Simulation summary

[r2SCAN-D4//ωB97X-D3(BJ)] gaseous ZrF2(OH)2, name: difluorodihydroxozirconium (remark: not checked against measurements): vertical ionization energy = 11.46 eV, adiabatic IP = 11.05 eV
[PBE0-D3(BJ)//ωB97X-D3(BJ)] gaseous ScS, name: scandium monosulfide (remark: not checked against measurements): vertical ionization energy = 6.64 eV, adiabatic IP = 6.63 eV, E(neutral) − E(anion) with both at the neutral equilibrium geometry = 1.41 eV, adiabatic EA = 1.46 eV, VDE (anion) = 1.49 eV
[ωB97M-V//ωB97X-D3(BJ)] gaseous FeBr(CO)3, name: bromotricarbonyliron (remark: not checked against measurements; a ground state's spin is unsure): vertical ionization energy = 8.40 eV, adiabatic EA = 2.53 eV
[ωB97M-V//ωB97X-D3(BJ)] gaseous MoO2(NH2)2, name: diamidodioxomolybdenum (remark: not checked against measurements): vertical ionization energy = 9.83 eV, adiabatic IP = 9.57 eV, adiabatic EA = 1.19 eV, VDE (anion) = 2.36 eV
[ωB97M-V//ωB97X-D3(BJ)] gaseous GaMeI2, name: diiodo(methyl)gallium: vertical ionization energy = 9.35 eV
[ωB97M-V//ωB97X-D3(BJ)] gaseous TaF5(OMe2), name: (dimethyl ether)pentafluorotantalum (remark: not checked against measurements): vertical ionization energy = 11.94 eV, adiabatic ionization energy (cation is a weakly bound complex of fragments) = 10.55 eV, adiabatic EA = 0.51 eV, VDE (anion) = 1.39 eV
[B2GP-PLYP-D3(BJ)//ωB97X-D3(BJ)] gaseous CN, name: cyano radical (remark: not checked against measurements): vertical ionization energy = 14.24 eV, E(neutral) − E(anion) with both at the neutral equilibrium geometry = 3.99 eV, VDE (anion) = 4.00 eV
[ωB97M-V//ωB97X-D3(BJ)] gaseous W(C2Me2)(CO)4, name: (2-butyne)tetracarbonyltungsten (remark: not checked against measurements): vertical ionization energy = 7.44 eV, adiabatic IP = 7.18 eV, E(neutral) − E(anion) with both at the neutral equilibrium geometry = 0.45 eV, adiabatic EA = 0.84 eV, VDE (anion) = 1.84 eV
[CCSD(T)//ωB97X-D3(BJ)] gaseous ClNO2, name: nitryl chloride (remark: not checked against measurements): vertical ionization energy = 12.37 eV, adiabatic ionization energy (cation is a weakly bound complex of fragments) = 10.70 eV, E(neutral) − E(anion) with both at the neutral equilibrium geometry = 0.46 eV, electron affinity (adiabatic, anion much stretched) = 2.48 eV, VDE (pronounced bond lengthening in the anion) = 3.74 eV
[B2GP-PLYP-D3(BJ)//ωB97X-D3(BJ)] gaseous ZnCl2(PMe3), name: dichloro(trimethylphosphine)zinc (remark: not checked against measurements): vertical ionization energy = 9.35 eV, adiabatic ionization energy (cation is a weakly bound complex of fragments) = 8.48 eV, adiabatic EA = 0.35 eV, VDE (anion) = 1.56 eV
[CCSD(T)//ωB97X-D3(BJ)] gaseous CF4, name: carbon tetrafluoride: vertical ionization energy = 16.35 eV
[B2GP-PLYP-D3(BJ)//ωB97X-D3(BJ)] gaseous ZrCl4(py), name: tetrachloro(pyridine)zirconium (remark: not checked against measurements): vertical ionization energy = 10.55 eV, adiabatic IP = 9.49 eV, E(neutral) − E(anion) with both at the neutral equilibrium geometry = 0.86 eV, adiabatic EA = 1.36 eV, VDE (anion) = 2.07 eV
[B2GP-PLYP-D3(BJ)//ωB97X-D3(BJ)] gaseous Ga(NMe2), name: (dimethylamido)gallium: vertical ionization energy = 7.98 eV
[r2SCAN-D4//ωB97X-D3(BJ)] gaseous COBr2, name: carbonyl bromide (remark: this method's mean absolute error is over its lab check's limit): vertical ionization energy = 10.54 eV
[ωB97M-V//ωB97X-D3(BJ)] gaseous WOI2, name: diiodooxotungsten (remark: not checked against measurements; unsure, as CCSD(T) disagrees): vertical ionization energy = 8.50 eV
[B2GP-PLYP-D3(BJ)//ωB97X-D3(BJ)] gaseous FeBr(CO)2, name: bromodicarbonyliron (remark: not checked against measurements; a ground state's spin is unsure; spin-contaminated): vertical ionization energy = 8.19 eV, adiabatic IP = 7.76 eV, E(neutral) − E(anion) with both at the neutral equilibrium geometry = 1.51 eV, adiabatic EA = 1.96 eV
[ωB97M-V//ωB97X-D3(BJ)] gaseous HfCl2(OMe)2, name: dichlorodimethoxohafnium (remark: not checked against measurements): vertical ionization energy = 10.73 eV, adiabatic IP = 10.08 eV, adiabatic EA = 0.13 eV, VDE (anion) = 1.90 eV
[PBE0-D3(BJ)//ωB97X-D3(BJ)] gaseous GeHMe2, name: hydridodimethylgermanium (remark: not checked against measurements): vertical ionization energy = 7.67 eV, adiabatic IP = 6.74 eV, E(neutral) − E(anion) with both at the neutral equilibrium geometry = 0.49 eV, adiabatic EA = 1.17 eV, VDE (anion) = 1.69 eV
[CCSD(T)//ωB97X-D3(BJ)] gaseous AlH2F, name: fluorodihydridoaluminium: vertical ionization energy = 11.77 eV, adiabatic IP = 11.05 eV
[r2SCAN-D4//ωB97X-D3(BJ)] gaseous PMe2(OSiMe3), name: dimethyl(trimethylsiloxy)phosphine (remark: not checked against measurements): vertical ionization energy = 8.00 eV, adiabatic IP = 7.15 eV
[B2GP-PLYP-D3(BJ)//ωB97X-D3(BJ)] gaseous ZrCp(OH), name: (cyclopentadienyl)(hydroxo)zirconium (remark: not checked against measurements): vertical ionization energy = 5.81 eV, adiabatic IP = 5.79 eV, E(neutral) − E(anion) with both at the neutral equilibrium geometry = 0.14 eV
[PBE0-D3(BJ)//ωB97X-D3(BJ)] gaseous AuMe2, name: dimethylgold (remark: not checked against measurements): vertical ionization energy = 8.38 eV, adiabatic IP = 7.40 eV, E(neutral) − E(anion) with both at the neutral equilibrium geometry = 1.59 eV, adiabatic EA = 2.55 eV, VDE (anion) = 3.20 eV
[CCSD(T)//ωB97X-D3(BJ)] gaseous GaMe2(PH3), name: dimethyl(phosphine)gallium (remark: not checked against measurements): vertical ionization energy = 6.08 eV, adiabatic IP = 5.22 eV, E(neutral) − E(anion) with both at the neutral equilibrium geometry = 0.38 eV, adiabatic EA = 0.87 eV, VDE (anion) = 1.32 eV
[r2SCAN-D4//ωB97X-D3(BJ)] gaseous IrOF3, name: trifluorooxoiridium (remark: not checked against measurements): vertical ionization energy = 11.19 eV, adiabatic IP = 11.05 eV, E(neutral) − E(anion) with both at the neutral equilibrium geometry = 2.99 eV
[r2SCAN-D4//ωB97X-D3(BJ)] gaseous Nb(NtBu)(NEt2)2, name: (tert-butylimido)bis(diethylamido)niobium (remark: not checked against measurements): vertical ionization energy = 5.88 eV, adiabatic ionisation energy to the rearranged cation = 5.43 eV, E(neutral) − E(anion) with both at the neutral equilibrium geometry = 0.19 eV, adiabatic EA = 0.35 eV, VDE (anion) = 0.31 eV
[PBE0-D3(BJ)//ωB97X-D3(BJ)] gaseous PbBr2, name: lead dibromide (remark: not checked against measurements): vertical ionization energy = 9.60 eV, adiabatic IP = 9.23 eV, E(neutral) − E(anion) with both at the neutral equilibrium geometry = 1.59 eV, adiabatic EA = 1.84 eV, VDE (anion) = 1.96 eV
[CCSD(T)//ωB97X-D3(BJ)] gaseous Mo(NCMe)2, name: bis(acetonitrile)molybdenum (remark: not checked against measurements): vertical ionization energy = 3.93 eV, adiabatic IP = 3.93 eV, adiabatic EA = 0.57 eV, VDE (anion) = 1.50 eV
[B2GP-PLYP-D3(BJ)//ωB97X-D3(BJ)] gaseous SeF4, name: selenium tetrafluoride (remark: not checked against measurements): vertical ionization energy = 13.23 eV, adiabatic IP = 12.46 eV, E(neutral) − E(anion) with both at the neutral equilibrium geometry = 0.46 eV, VDE (anion) = 4.41 eV
[r2SCAN-D4//ωB97X-D3(BJ)] gaseous B(OH2), name: aquaboron (remark: not checked against measurements; the neutral has a lower form): vertical ionization energy = 6.77 eV, adiabatic IP = 6.50 eV, AEA (anion consists of loosely bound fragments) = 5.62 eV
[r2SCAN-D4//ωB97X-D3(BJ)] gaseous RhCp(CO)(PF3), name: carbonyl(cyclopentadienyl)(trifluorophosphine)rhodium (remark: not checked against measurements): vertical ionization energy = 7.68 eV, adiabatic IP = 7.39 eV, adiabatic EA = 0.92 eV, VDE (anion) = 1.63 eV
[ωB97M-V//ωB97X-D3(BJ)] gaseous TiCl3(OEt), name: trichloro(ethoxo)titanium (remark: not checked against measurements): vertical ionization energy = 11.16 eV, E(neutral) − E(anion) with both at the neutral equilibrium geometry = 1.65 eV, adiabatic EA = 2.41 eV, VDE (anion) = 3.00 eV
[CCSD(T)//ωB97X-D3(BJ)] gaseous SnCl(OH), name: chloro(hydroxo)tin (remark: not checked against measurements): vertical ionization energy = 10.32 eV, adiabatic IP = 9.85 eV, E(neutral) − E(anion) with both at the neutral equilibrium geometry = 0.83 eV, adiabatic EA = 1.05 eV, VDE (anion) = 1.20 eV